{"compound": "O3SrZr", "space_group": "#62", "system": "at 600 K", "method": "DFT (r2SCAN)", "upper cut-off frequency enclosing 50% of the integrated spectral thermal conductivity κ(ω) [cm⁻¹]": 72, "upper cut-off frequency enclosing 90% of the integrated spectral thermal conductivity κ(ω) [cm⁻¹]": 330}
{"compound": "Bi2ClO4Sm", "space_group": "#123", "system": "at 600 K", "method": "DFT (r2SCAN)", "upper cut-off frequency enclosing 50% of the integrated spectral thermal conductivity κ(ω) [cm⁻¹]": 60, "upper cut-off frequency enclosing 90% of the integrated spectral thermal conductivity κ(ω) [cm⁻¹]": 326}
{"compound": "AgGeLa3S7", "space_group": "#173", "system": "at 300 K", "method": "DFT (r2SCAN)", "upper cut-off frequency enclosing 50% of the integrated spectral thermal conductivity κ(ω) [cm⁻¹]": 43, "upper cut-off frequency enclosing 90% of the integrated spectral thermal conductivity κ(ω) [cm⁻¹]": 87}
{"compound": "CaSe4Y2", "space_group": "#74", "system": "at 600 K", "method": "r2SCAN+rVV10", "upper cut-off frequency enclosing 50% of the integrated spectral thermal conductivity κ(ω) [cm⁻¹]": 47, "upper cut-off frequency enclosing 90% of the integrated spectral thermal conductivity κ(ω) [cm⁻¹]": 128}
{"compound": "CrO6SbSn", "space_group": "#102", "system": "at 300 K", "method": "r2SCAN+U", "upper cut-off frequency enclosing 50% of the integrated spectral thermal conductivity κ(ω) [cm⁻¹]": 85, "upper cut-off frequency enclosing 90% of the integrated spectral thermal conductivity κ(ω) [cm⁻¹]": 187}
{"compound": "rhombohedral CuO2Sc", "system": "at 300 K", "method": "DFT (r2SCAN)", "upper cut-off frequency enclosing 50% of the integrated spectral thermal conductivity κ(ω) [cm⁻¹]": 68, "upper cut-off frequency enclosing 90% of the integrated spectral thermal conductivity κ(ω) [cm⁻¹]": 238}
{"compound": "O9Ru3Sr", "space_group": "#11", "system": "at 600 K", "method": "DFT (r2SCAN)", "upper cut-off frequency enclosing 50% of the integrated spectral thermal conductivity κ(ω) [cm⁻¹]": 72, "upper cut-off frequency enclosing 90% of the integrated spectral thermal conductivity κ(ω) [cm⁻¹]": 202}
{"compound": "CoSn(BO3)2", "space_group": "R-3", "system": "at 300 K", "method": "r2SCAN+U", "upper cut-off frequency enclosing 50% of the integrated spectral thermal conductivity κ(ω) [cm⁻¹]": 93, "upper cut-off frequency enclosing 90% of the integrated spectral thermal conductivity κ(ω) [cm⁻¹]": 208}
{"compound": "MgZnO2", "space_group": "I-42d", "system": "at 300 K", "method": "DFT (r2SCAN)", "upper cut-off frequency enclosing 50% of the integrated spectral thermal conductivity κ(ω) [cm⁻¹]": 70, "upper cut-off frequency enclosing 90% of the integrated spectral thermal conductivity κ(ω) [cm⁻¹]": 164}
{"compound": "EuPSe3", "space_group": "#14", "system": "at 600 K", "method": "r2SCAN+rVV10", "upper cut-off frequency enclosing 50% of the integrated spectral thermal conductivity κ(ω) [cm⁻¹]": 27, "upper cut-off frequency enclosing 90% of the integrated spectral thermal conductivity κ(ω) [cm⁻¹]": 66}
{"compound": "BMnO4Sr", "space_group": "#62", "system": "at 300 K", "method": "r2SCAN+U", "upper cut-off frequency enclosing 50% of the integrated spectral thermal conductivity κ(ω) [cm⁻¹]": 64, "upper cut-off frequency enclosing 90% of the integrated spectral thermal conductivity κ(ω) [cm⁻¹]": 252}
{"compound": "NiPdGaF6", "space_group": "C2/c", "system": "at 300 K", "method": "r2SCAN+U", "upper cut-off frequency enclosing 50% of the integrated spectral thermal conductivity κ(ω) [cm⁻¹]": 48, "upper cut-off frequency enclosing 90% of the integrated spectral thermal conductivity κ(ω) [cm⁻¹]": 160}
{"compound": "ordered GeSe0.5S0.5", "space_group": "#160", "system": "at 300 K", "method": "r2SCAN+rVV10", "upper cut-off frequency enclosing 50% of the integrated spectral thermal conductivity κ(ω) [cm⁻¹]": 65, "upper cut-off frequency enclosing 90% of the integrated spectral thermal conductivity κ(ω) [cm⁻¹]": 109}
{"compound": "CrIn2O6Sc", "space_group": "#146", "system": "at 300 K", "method": "r2SCAN+U", "upper cut-off frequency enclosing 50% of the integrated spectral thermal conductivity κ(ω) [cm⁻¹]": 68, "upper cut-off frequency enclosing 90% of the integrated spectral thermal conductivity κ(ω) [cm⁻¹]": 130}
{"compound": "S4Y2Zn", "space_group": "#227", "system": "at 300 K", "method": "DFT (r2SCAN)", "upper cut-off frequency enclosing 50% of the integrated spectral thermal conductivity κ(ω) [cm⁻¹]": 33, "upper cut-off frequency enclosing 90% of the integrated spectral thermal conductivity κ(ω) [cm⁻¹]": 89}
{"compound": "S6Si2Sn", "space_group": "#15", "system": "at 600 K", "method": "DFT (r2SCAN)", "upper cut-off frequency enclosing 50% of the integrated spectral thermal conductivity κ(ω) [cm⁻¹]": 35, "upper cut-off frequency enclosing 90% of the integrated spectral thermal conductivity κ(ω) [cm⁻¹]": 122}
{"compound": "Ba2F2Te", "space_group": "#139", "system": "at 300 K", "method": "r2SCAN+rVV10", "upper cut-off frequency enclosing 50% of the integrated spectral thermal conductivity κ(ω) [cm⁻¹]": 52, "upper cut-off frequency enclosing 90% of the integrated spectral thermal conductivity κ(ω) [cm⁻¹]": 104}
{"compound": "beta-LaS2", "system": "at 600 K", "method": "DFT (r2SCAN)", "upper cut-off frequency enclosing 50% of the integrated spectral thermal conductivity κ(ω) [cm⁻¹]": 53, "upper cut-off frequency enclosing 90% of the integrated spectral thermal conductivity κ(ω) [cm⁻¹]": 133}
{"compound": "Sr3AgSbO6", "space_group": "R-3c", "system": "at 300 K", "method": "DFT (r2SCAN)", "upper cut-off frequency enclosing 50% of the integrated spectral thermal conductivity κ(ω) [cm⁻¹]": 52, "upper cut-off frequency enclosing 90% of the integrated spectral thermal conductivity κ(ω) [cm⁻¹]": 195}
{"compound": "Fe3O8RhZn2", "space_group": "#166", "system": "at 300 K", "method": "r2SCAN+U", "upper cut-off frequency enclosing 50% of the integrated spectral thermal conductivity κ(ω) [cm⁻¹]": 64, "upper cut-off frequency enclosing 90% of the integrated spectral thermal conductivity κ(ω) [cm⁻¹]": 155}
{"compound": "AgBS2", "space_group": "#122", "system": "at 600 K", "method": "DFT (r2SCAN)", "upper cut-off frequency enclosing 50% of the integrated spectral thermal conductivity κ(ω) [cm⁻¹]": 66, "upper cut-off frequency enclosing 90% of the integrated spectral thermal conductivity κ(ω) [cm⁻¹]": 352}
{"compound": "epsilon-NTi2", "system": "at 600 K", "method": "DFT (r2SCAN)", "upper cut-off frequency enclosing 50% of the integrated spectral thermal conductivity κ(ω) [cm⁻¹]": 164, "upper cut-off frequency enclosing 90% of the integrated spectral thermal conductivity κ(ω) [cm⁻¹]": 239}
{"compound": "V2O3(SeO4)2", "space_group": "C2/c", "system": "at 600 K", "method": "DFT (r2SCAN)", "upper cut-off frequency enclosing 50% of the integrated spectral thermal conductivity κ(ω) [cm⁻¹]": 49, "upper cut-off frequency enclosing 90% of the integrated spectral thermal conductivity κ(ω) [cm⁻¹]": 250}
{"compound": "Hg2O4W", "space_group": "#15", "system": "at 600 K", "method": "r2SCAN+rVV10", "upper cut-off frequency enclosing 50% of the integrated spectral thermal conductivity κ(ω) [cm⁻¹]": 33, "upper cut-off frequency enclosing 90% of the integrated spectral thermal conductivity κ(ω) [cm⁻¹]": 354}